{"compound": "InBi4Se7", "space_group": "P-3m1", "method": "r2SCAN-L", "remark": "doubtful: the average over energy may be far from the value at the Fermi level itself, and can even change the other way", "D(E) averaged from about 0.4 eV below to about 0.4 eV above EF [states/eV per atom]": 0.239}